the reaction Si2H6* + F* → SiH3SiH2* + HF* on Mo(111) was studied in harmonic transition-state theory on optB88-vdW//rev-vdW-DF2 (remark: the same calculation in rev-vdW-DF2 missed its lab check on barriers; the path may rise further; only an estimate, as no saddle converged; further bonds break past the saddle), where its log10 k_fwd (s⁻¹ per site, unit coverages) at 200 °C equals 10.9, its log10 k_fwd (s⁻¹ per site, unit coverages) at 300 °C equals 11.1, its log10 k_fwd (s⁻¹ per site, unit coverages) at 400 °C equals 11.2 and its log10 of the reverse reaction rate per site in s⁻¹ at unit coverages and 300 °C equals 12.3. the surface reaction CH3CH2CH2CH2_ads → CH3CH2CHCH2_ads + H_ads on single-crystal Ru(10-11) was studied in harmonic transition-state theory on RPBE//rev-vdW-DF2, where its log10 k_fwd (s⁻¹) at 200 °C equals 11.5, its log10 k_fwd (s⁻¹) at 300 °C equals 11.8, its log10 k_fwd (s⁻¹) at 400 °C equals 12.0 and its log10 of the reverse reaction rate per site in s⁻¹ at unit coverages and 300 °C equals 8.6.